Calculated properties

A Cl-on-C substitution (Cl_C) (next to 5 Ta) in hexagonal NbTa3C4 [P-6m2] (1 of 16 replaced) was studied in GGA-PBE, where its substitutional energy equals 3.12 eV.